DFT results

NbAg3S2TeSe (#8) by r2SCAN -> lowest ω_opt(Γ) (< 0 if imaginary) 39.02 cm-1, mean high-frequency relative permittivity 5.429, static refractive index n(0) averaged over directions 2.330
CuPtF6 (R-3), -1% uniaxial strain along [0001] by r2SCAN -> lowest ω_opt(Γ) (< 0 if imaginary) -1119 cm-1
Bi2SmO4Br (#123) by MACE-MPA-0 (machine-learned potential) -> lowest ω_opt(Γ) (< 0 if imaginary) 51.09 cm-1
Ga5CuY (#123) by SevenNet-l3i5 (machine-learned potential) -> lowest ω_opt(Γ) (< 0 if imaginary) 44.35 cm-1
Al2BiLaO6 (#44), under uniaxial strain of -3% in the [100] direction by r2SCAN -> lowest ω_opt(Γ) (< 0 if imaginary) 64.42 cm-1
Pd2B (C2/m), on the lattice of Ni2B by r2SCAN -> lowest ω_opt(Γ) (< 0 if imaginary) 234.2 cm-1
CaPdAg4 (F-43m) by PET-OMAD-S (machine-learned potential) -> lowest ω_opt(Γ) (< 0 if imaginary) 28.44 cm-1
NiPt2CoSi2 (#160) by HSE06 -> lowest ω_opt(Γ) (< 0 if imaginary) 110.5 cm-1
InAl2Y6Mg3 (#71) by r2SCAN -> lowest ω_opt(Γ) (< 0 if imaginary) 51.21 cm-1
AgLaMgP2 (#156), at the lattice parameters of MgLaAuP2 by r2SCAN -> lowest ω_opt(Γ) (< 0 if imaginary) 90.84 cm-1
SnCuRhHf (#216) by SevenNet-0 (machine-learned potential) -> lowest ω_opt(Γ) (< 0 if imaginary) 72.97 cm-1
Cu3Rh2 (#139) by PBEsol -> lowest ω_opt(Γ) (< 0 if imaginary) 96.79 cm-1
Cd5S3SeTe (#160) by r2SCAN -> lowest ω_opt(Γ) (< 0 if imaginary) 22.41 cm-1, average κL at 300 K 3.837 W m-1 K-1, in-plane (⊥ c) lattice thermal conductivity at 300 K 4.484 W m-1 K-1, κl,avg (300 K, no isotope scattering) 3.916 W m-1 K-1
Bi3PdZr2 (#115) by HISS -> lowest ω_opt(Γ) (< 0 if imaginary) 48.99 cm-1
CdSiN2 (#122) by PET-MAD-S 1.6 (machine-learned potential) -> lowest ω_opt(Γ) (< 0 if imaginary) 125.9 cm-1
BaB2PbO6 (#148), (10-10) plane strained biaxially by +3% by PBEsol -> lowest ω_opt(Γ) (< 0 if imaginary) 68.55 cm-1, mean high-frequency relative permittivity 4.020, static refractive index n(0) averaged over directions 2.005